Calculated properties

According to DFT (PBEsol), the (11-20) face of PbSiGe2 (R3m, rhombohedral) (t_film = 8.3 Å) has an electron work function of 4.60 eV.
At the DFT (PBEsol) level, the (100) face of Ag2CuSn (Pmn21, orthorhombic) (t_film = 4.6 Å) shows an electron work function of 4.44 eV.
At the DFT (PBEsol) level, a (110) film of WGeSi (around 14 angstroms thick, outermost germanium swapped out for tin) shows an electron work function of 4.51 eV.
At the DFT (PBEsol) level, the (010) face of VTaNbC3 (Imm2, orthorhombic) (t_film = 4.4 Å) shows an electron work function of 3.58 eV.
According to DFT-LDA, the (010) face of TiAs2 (Pnnm, orthorhombic) (t_film = 3.3 Å) has an electron work function of 4.41 eV.
According to BLYP, the (100) face of WMoGe2Si2 (C2/m, monoclinic) (t_film = 4.0 Å) has an electron work function of 4.07 eV.
At the DFT (PBEsol) level, the (110) face of PtNiGeSi (Pmm2, orthorhombic) (t_film = 7.1 Å) shows an electron work function of 5.00 eV.
According to DFT (PBEsol), the (11-20) face of ScIn3C3 (P-6m2, hexagonal) (t_film = 7.6 Å) has an electron work function of 3.76 eV.
According to DFT-LDA, the (010) face of Co3NiSi2 (P21/m, monoclinic) (t_film = 5.5 Å) has an electron work function of 5.22 eV.
According to r2SCAN meta-GGA, a (100) film of GaSn (around 11 angstroms thick, outermost tin swapped out for lead) has an electron work function of 4.00 eV.
According to r2SCAN meta-GGA, a (001) film of In (about 9 Å thick, with Al for the outermost In) (remark: doubtful) has an electron work function of 4.07 eV.
According to r2SCAN meta-GGA, the (101) face of RuNiSi4 (P4/mmm, tetragonal) (t_film = 12.8 Å) has an electron work function of 5.13 eV.